RuCo2NiAl4 (space group P4/mmm); DFT (r2SCAN) (remark: doubtful); V/N 12 Å³/atom
CsRbK2Sr4Bi4 (space group I4mm), (001) biaxial strain, ε = -1.6%; DFT (PBEsol); calculated minimum direct band gap 0.658 eV
Sn3Si3C4Ge2 (space group P3m1), at p = 2 GPa; DFT (PBEsol); calculated energy band gap 0.0 eV
NaAlZr2O6 (space group Pmm2); HSE06@PBE; calculated minimum direct band gap 4.330 eV
CaZn2O3 (space group Immm); SevenNet-l3i5 (machine-learned potential); lowest zone-center optical phonon frequency (negative if imaginary) -123.5 cm-1
In7GaSe4S4 (space group P3m1), uniaxial [0001] strain of -1.5%; r2SCAN+D3(BJ); electron band mass 0.17 m0
Ta5Cu (space group P4/mmm); hybrid DFT (HSE06); density of states within about 0.2 eV of the Fermi energy 0.881 states/eV per atom
MoAsF6 (space group R-3); MACE-MPA-0 (machine-learned potential); elastic stiffness c44 38.01 GPa; polycrystalline Poisson's ratio ν (Hill average) 0.204; longitudinal acoustic velocity (polycrystalline average) 3.905 km/s; isotropic aggregate V_S 2.382 km/s; Debye temperature Θ_D from the average sound velocity 312.5 K
ZnV2Se4 (space group C2/m), (001) biaxial strain, ε = +1.5%; DFT (LDA); density of states within about 0.2 eV of the Fermi energy 0.525 states/eV per atom
Nb6Fe7 (space group R-3m), at 4 GPa; MEAM (force field); V/N 14 Å³/atom
BaYAg4 (space group F-43m), with the lattice vectors of BaYPt4; DFT (LDA); density of states within about 0.2 eV of the Fermi energy 0.776 states/eV per atom
CoIr2Ge4 (space group C2/m); DFT (r2SCAN); density of states within about 0.2 eV of the Fermi energy 0.317 states/eV per atom; spin polarisation of the electronic states near the Fermi level -11.69 %; maximum local spin moment 0.730 Bohr magnetons
MgO (space group Pm-3m); DFT (r2SCAN); electron band mass 0.31 m0
Na2NiH4 (space group I4/mmm); rMS-RPBEl; V/N 10 Å³/atom
TiSb3P (space group Pm), +3% uniaxial strain along [010]; DFT (PBEsol); V/N 24 Å³/atom
PbGe7SeTe7 (space group Cm); DFT (PBEsol) (remark: doubtful: the gap is so narrow that the bands may be inverted); harmonic mean of the directional hole effective masses 0.124 m0
TiTaNiSi3 (space group Amm2); MACE-MPA-0 (machine-learned potential); G_H 77.56 GPa; modulus of elasticity (Hill average) 201.7 GPa; polycrystalline Poisson's ratio ν (Hill average) 0.300; longitudinal acoustic velocity (polycrystalline average) 6.139 km/s; isotropic aggregate V_S 3.280 km/s; Debye temperature Θ_D from the average sound velocity 449.7 K
Ge4SSe2Te (space group Pm), +4.5% [010]/[100] shear strain; hybrid DFT (HSE06); calculated minimum direct band gap 1.138 eV
TiIr (space group P4/mmm), uniaxial [110] strain of -1.6%; SevenNet-0 (machine-learned potential); elastic strain energy 1.549 meV atom⁻¹; uniaxial normal stress (compression negative) -2.090 GPa
Mg3InTe4 (space group Cmmm); OFR2; density of states within about 0.2 eV of the Fermi energy 0.181 states/eV per atom
VNiGe (space group P-62m); DFT (r2SCAN); formation energy -0.4 eV/atom
Mn5Ga2Ge (space group I-4m2); PBEsol+DMFT (remark: not the ground state); maximum long-time d-shell magnetic moment in the paramagnetic phase 2.282 Bohr magnetons; largest equal-time local magnetic moment of any d shell 2.824 Bohr magnetons
TaC2 (space group P6/mmm), with the lattice vectors of TaB2; LDA+SOC; density of states within about 0.2 eV of the Fermi energy 0.487 states/eV per atom; mean Fermi speed 7.669 10⁵ m/s
C4H8N10O8 (space group P-1), at p = 3 GPa; HSE06+D3(BJ) (remark: doubtful); electron band mass 3.75 m0